Computed values

Task: estimate the HSE06 on r²SCAN geometries result for an In atom (bonded to 5 O at 2.04 to 2.26 Å) in low-density a-InGaZnO₄ model with ρ = 5.24 g·cm⁻³ (pristine, quenched model 5) (remark: such values missed their lab check, which had only other elements; a learned potential made the glass).
Answer: ¹¹⁵In quadrupole coupling C_Q (eQV_zz/h) 282 MHz